Simulation summary

When GeCu2O4 (Fddd) (+2% biaxial strain in the (110) plane) is calculated with rMS-RPBEl, the net magnetic moment is 0.00 μB/atom.
When CuAgS₄O₁₀ (P1̄, #2) (lattice parameters set to CuAgSe₄O₁₀ values) is calculated with HLE16, the net magnetic moment is 0.00 μB/atom.
We ran DFT-r2SCAN on anti-ThCr2Si2-type Er₂BiO₂ (I4/mmm, #139) and found that its net magnetic moment is 1.13 μB/atom.
When TaVCr4Ga2 (I4/mmm) is calculated with PBEsol+SOC (remark: doubtful), the net magnetic moment is 0.64 μB/atom.
When HfVS₄ (P2/m, #10) is calculated with AM05+SOC, the net magnetic moment is 0.17 μB/atom.
We ran DFT-HSE06 on Fe₅W₃ (R32, #155) and found that its net magnetic moment is 1.48 μB/atom.
When ReWSe₂Te₂ (P3m1, #156) is calculated with rVV10, the net magnetic moment is 0.12 μB/atom.
When Zn₃Y₂Mn (P4/mmm, #123) is calculated with DFT-PBEsol, the net magnetic moment is 0.49 μB/atom.
When LaIrBiO6 (P312) is calculated with optB88-vdW, the net magnetic moment is 0.10 μB/atom.
When Mn₃Co₄Ge (I4/mmm, #139) ((100) in-plane biaxial strain of -0.8%) is calculated with DFT-r2SCAN, the net magnetic moment is 1.63 μB/atom.
We ran r²SCAN-L on Ca2FeO2F2 (I4/mmm) and found that its net magnetic moment is 0.46 μB/atom.
We ran OFR2 on K₃CrMo₂O₆ (C2/m, #12) (remark: not the ground state) and found that its net magnetic moment is 0.25 μB/atom.
We ran PBEsol+SOC on EuZn (P4/mmm, #123) and found that its net magnetic moment is 0.00 μB/atom.
When GdIrSi3 (I4mm) is calculated with DFT-r2SCAN, the net magnetic moment is 1.40 μB/atom.
When CaMn₂As₂ (P3̄m1, #164) (+3% biaxial (0001) strain at constant perpendicular cell length) is calculated with DFT-r2SCAN (remark: not the ground state), the net magnetic moment is 1.99 μB/atom.
We ran DFT (LDA) on VH₄O₂Cl₂ (C2/m, #12) (remark: not the ground state) and found that its net magnetic moment is 0.33 μB/atom.
We ran optPBE-vdW on MgFe₂O₃ (C2/m, #12) (remark: not the ground state) and found that its net magnetic moment is 0.00 μB/atom.
We ran OFR2 on CoMn₃Ni₄ (P4/mmm, #123) (+1.6% [110] uniaxial strain) (remark: not the ground state) and found that its net magnetic moment is 1.12 μB/atom.
When Ba2LaRuO6 (R-3) (+1.5% biaxial strain in the (0001) plane) is calculated with HISS (remark: not the ground state), the net magnetic moment is 0.30 μB/atom.
We ran r²SCAN+D3(BJ) on DyHBr₂ (P6₃/mmc, #194) and found that its net magnetic moment is 1.25 μB/atom.
When Hf₂VS₃Se₃ (P3m1, #156) (lattice parameters set to Hf₂SnS₃Se₃ values) is calculated with HISS, the net magnetic moment is 0.11 μB/atom.
When MnTe2 (P-3m1) is calculated with BEEF-vdW, the net magnetic moment is 1.04 μB/atom.
We ran DFT (LDA) on Ti₃Co₂Cu (P3̄m1, #164) and found that its net magnetic moment is 0.00 μB/atom.
When Ca₂Fe₂OS₂F₂ (I4/mmm, #139) is calculated with DFT (LDA), the net magnetic moment is 0.72 μB/atom.